Simulation summary

* zinc-blende GaP (F-43m), interstitial Br, in the lowest form on its migration path: DFT (PBEsol) (remark: not checked against measurements) lowest principal elastic dipole moment at charge +1 and E_F = E_v (positive sign: defect expands the lattice) 8.0 eV, elastic dipole tensor, middle principal component, q = +1, E_F at VBM, positive if the defect expands the lattice 8.3 eV, most positive principal value of the elastic dipole tensor for charge state +1, Fermi level pinned at the VBM (positive for an expansive defect) 26.8 eV
* CdTe (cadmium(II) telluride), P–vacancy defect pair (P_Te–V_Te), in its lowest form at each charge: HSE06 hybrid DFT (remark: not checked against measurements) lowest principal elastic dipole moment at charge +1 and E_F = E_v (positive sign: defect expands the lattice) 2.2 eV, elastic dipole tensor, middle principal component, q = +1, E_F at VBM, positive if the defect expands the lattice 2.2 eV, most positive principal value of the elastic dipole tensor for charge state +1, Fermi level pinned at the VBM (positive for an expansive defect) 3.0 eV
* BN (F-43m), interstitial vanadium (V, which isn't a vacancy), in the lowest form on its migration path: r2SCAN meta-GGA (remark: a rival form or path lies close; not checked against measurements) lowest principal elastic dipole moment at charge +2 and E_F = E_v (positive sign: defect expands the lattice) 31.8 eV, elastic dipole tensor, middle principal component, q = +2, E_F at VBM, positive if the defect expands the lattice 54.3 eV, most positive principal value of the elastic dipole tensor for charge state +2, Fermi level pinned at the VBM (positive for an expansive defect) 54.3 eV
* CaF2 (Fm-3m), Na on Ca's site next to interstitial H, in its lowest form at each charge: HSE06 hybrid DFT (remark: not checked against measurements) algebraically smallest eigenvalue of P_ij, the elastic dipole tensor, in the 0 charge state (positive if the crystal expands) 0.2 eV, middle principal value of the elastic dipole tensor P_ij at q = 0 (positive = expands the crystal) 2.0 eV, largest principal value of the elastic dipole tensor in charge state 0 (positive for lattice expansion) 5.6 eV
* baddeleyite-type hafnium dioxide, interstitial Ni atom (Ni_i), in its lowest form at each charge: r2SCAN meta-GGA (remark: not checked against measurements) algebraically smallest eigenvalue of P_ij, the elastic dipole tensor, in the 0 charge state (positive if the crystal expands) 4.1 eV, middle principal value of the elastic dipole tensor P_ij at q = 0 (positive = expands the crystal) 5.6 eV, largest principal value of the elastic dipole tensor in charge state 0 (positive for lattice expansion) 13.1 eV
* Ge (germanium), substitutional Pd dopant (Pd_Ge), in its lowest form at each charge: HSE06 hybrid DFT lowest principal elastic dipole moment at charge +1 and E_F = E_v (positive sign: defect expands the lattice) -3.5 eV, elastic dipole tensor, middle principal component, q = +1, E_F at VBM, positive if the defect expands the lattice -2.4 eV, most positive principal value of the elastic dipole tensor for charge state +1, Fermi level pinned at the VBM (positive for an expansive defect) 5.2 eV
* HfZrO4 (hafnium zirconate) (#7), Al–W defect pair (Al_Hf–W_Hf), an ordered alloy, in its lowest form at each charge: HSE06 hybrid DFT (remark: the supercell may bias an open shell's anisotropy; not checked against measurements) algebraically smallest eigenvalue of P_ij, the elastic dipole tensor, in the 0 charge state (positive if the crystal expands) -15.3 eV, middle principal value of the elastic dipole tensor P_ij at q = 0 (positive = expands the crystal) -12.2 eV, largest principal value of the elastic dipole tensor in charge state 0 (positive for lattice expansion) -1.7 eV
* AlN (aluminium nitride), Ga–Hf defect pair (Ga_Al–Hf_Al), in its lowest form at each charge: HSE06 hybrid DFT (remark: not checked against measurements) lowest principal elastic dipole moment at charge +1 and E_F = E_v (positive sign: defect expands the lattice) 11.5 eV, elastic dipole tensor, middle principal component, q = +1, E_F at VBM, positive if the defect expands the lattice 11.6 eV, most positive principal value of the elastic dipole tensor for charge state +1, Fermi level pinned at the VBM (positive for an expansive defect) 15.6 eV
* cassiterite (tin(IV) oxide), Sb–Zn defect pair (Sb_Sn–Zn_Sn), in its lowest form at each charge: DD-r2SCAN (remark: the supercell may bias an open shell's anisotropy; not checked against measurements) algebraically smallest eigenvalue of P_ij, the elastic dipole tensor, in the 0 charge state (positive if the crystal expands) -6.3 eV, middle principal value of the elastic dipole tensor P_ij at q = 0 (positive = expands the crystal) -3.7 eV, largest principal value of the elastic dipole tensor in charge state 0 (positive for lattice expansion) 4.2 eV
* zinc blende SiGe, Nb at the Si position (Nb_Si), an ordered alloy, in its lowest form at each charge: HSE06 hybrid DFT (remark: not checked against measurements) algebraically smallest eigenvalue of P_ij, the elastic dipole tensor, in the 0 charge state (positive if the crystal expands) 4.9 eV, middle principal value of the elastic dipole tensor P_ij at q = 0 (positive = expands the crystal) 4.9 eV, largest principal value of the elastic dipole tensor in charge state 0 (positive for lattice expansion) 7.6 eV
* GaN (gallium mononitride), B–Ca defect pair (B_Ga–Ca_Ga), in its lowest form at each charge: DD-r2SCAN (remark: not checked against measurements) algebraically smallest eigenvalue of P_ij, the elastic dipole tensor, in the 0 charge state (positive if the crystal expands) 1.8 eV, middle principal value of the elastic dipole tensor P_ij at q = 0 (positive = expands the crystal) 2.2 eV, largest principal value of the elastic dipole tensor in charge state 0 (positive for lattice expansion) 16.2 eV
* α-aluminium oxide (#167), Ca–H defect pair (Ca_Al–H_i), in its lowest form at each charge: DD-r2SCAN (remark: not checked against measurements) algebraically smallest eigenvalue of P_ij, the elastic dipole tensor, in the 0 charge state (positive if the crystal expands) 21.0 eV, middle principal value of the elastic dipole tensor P_ij at q = 0 (positive = expands the crystal) 25.7 eV, largest principal value of the elastic dipole tensor in charge state 0 (positive for lattice expansion) 29.3 eV
* InP (indium monophosphide), Mg–Si defect pair (Mg_In–Si_In), in its lowest form at each charge: HSE06 hybrid DFT algebraically smallest eigenvalue of P_ij, the elastic dipole tensor, in the 0 charge state (positive if the crystal expands) -9.0 eV, middle principal value of the elastic dipole tensor P_ij at q = 0 (positive = expands the crystal) -8.7 eV, largest principal value of the elastic dipole tensor in charge state 0 (positive for lattice expansion) -8.1 eV
* beta-gallia, S–vacancy defect pair (S_O–V_O), in the lowest form on its migration path: r2SCAN meta-GGA (remark: a rival form or path lies close; not checked against measurements) algebraically smallest eigenvalue of P_ij, the elastic dipole tensor, in the 0 charge state (positive if the crystal expands) 1.6 eV, middle principal value of the elastic dipole tensor P_ij at q = 0 (positive = expands the crystal) 7.6 eV, largest principal value of the elastic dipole tensor in charge state 0 (positive for lattice expansion) 14.7 eV
* c-indium sesquioxide, Al–Mo defect pair (Al_In–Mo_In), in its lowest form at each charge: DD-r2SCAN (remark: not checked against measurements) lowest principal elastic dipole moment at charge +3 and E_F = E_v (positive sign: defect expands the lattice) -14.1 eV, elastic dipole tensor, middle principal component, q = +3, E_F at VBM, positive if the defect expands the lattice -10.3 eV, most positive principal value of the elastic dipole tensor for charge state +3, Fermi level pinned at the VBM (positive for an expansive defect) -8.6 eV
* bixbyite scandium(III) oxide, interstitial Co atom (Co_i), in the lowest form on its migration path: r2SCAN meta-GGA (remark: the supercell may bias an open shell's anisotropy; not checked against measurements) lowest principal elastic dipole moment at charge +1 and E_F = E_v (positive sign: defect expands the lattice) 6.4 eV, elastic dipole tensor, middle principal component, q = +1, E_F at VBM, positive if the defect expands the lattice 6.4 eV, most positive principal value of the elastic dipole tensor for charge state +1, Fermi level pinned at the VBM (positive for an expansive defect) 7.9 eV